First-principles data

compound	case	functional	remark	phonon frequency at 50% cumulative lattice thermal conductivity [THz]	phonon MFP Λ at κ$_{cum}$/κ$_L$ = 50% [nm]
ZnTe	Sb replacing Te (SbTe), charge state -1, free-carrier scattering neglected, defect concentration 1 × 10²⁰ cm⁻³, T = 300 K, RTA	r²SCAN + T-matrix and Boltzmann transport	this method missed its lab check on dopants that give free carriers; the defect's scattering is probably a little low; the change in the bonds probably reaches beyond the atoms calculated	0.98	390